DFT results

Formula; System; Method; Remark; min. O-O bond distance [Å]; Largest bonded O–O distance [Å]; Height along the surface normal, measured from the adsorbate-free slab's topmost heavy atom [Å]
α-cristobalite SiO2(101) surface with 4.9 single silanol groups per nm²; "O atom (in CH3O3Zn; bonded to 2 O) of the adsorbed product of the step O-ZnMe* + O3 → O-Zn(OOOMe)* (earlier: ZnMe2 binds at O-H and loses Me as CH4), coverage = 0.61/nm2"; r²SCAN+rVV10; the product may have lower forms; 1.43; 1.46; 2.7